Within r2SCAN+rVV10 with HSE06 band edges, 1L-ZrS2/1L-HfNI (remark: this method failed a lab check: barrier for holes) is found to have a valence band offset of HfNI with respect to ZrS2 of 1.74 eV. R-3m NaScO2(0001) on F-43m GaAs(110) was studied in r2SCAN+rVV10, where its work of separation per unit area equals 0.344 J/m², its closest atomic contact across the interface equals 2.87 Å and its interfacial dipole equals -1.57 eV. bilayer MnPSe3 was studied in r2SCAN+rVV10 (remark: this method failed a lab check: work of separation), where its separation energy per unit area equals 0.256 J/m². the GaS (0001)/TiO2 (100) (P4_2/mnm) interface was studied in r2SCAN+rVV10 with HSE06 band edges, where its valence band offset of GaS with respect to TiO2 equals 2.29 eV and its conduction band offset of GaS with respect to TiO2 equals 1.19 eV. Within r2SCAN+rVV10, Ag(001) on N-ended TaN(11−21) (ε-TaN structure) is found to have an interface separation energy of 1.62 J/m², a work of adhesion (lesser of the work of separation and twice the metal surface energy) of 1.62 J/m², a θ_c of 75.4 ° and a metal–substrate distance of 1.69 Å. Within r2SCAN+rVV10, SrSi6N8 (010) with a hexagonal MoS2 (0001) overlayer is found to have a work of separation per unit area of 0.305 J/m², a closest atomic contact across the interface of 3.10 Å and an interfacial dipole of 0.0530 eV. Within r2SCAN+rVV10 with HSE06 band edges, the MgF2 (100)/Sr2NI (10-14) interface is found to have a valence band offset of MgF2 with respect to Sr2NI of -6.00 eV and a conduction band offset of MgF2 with respect to Sr2NI of 0.836 eV. the HfSiO4 (110)/MgO (100) interface was studied in r2SCAN+rVV10 with HSE06 band edges, where its valence band offset of HfSiO4 with respect to MgO equals -1.86 eV and its conduction band offset of HfSiO4 with respect to MgO equals -1.26 eV.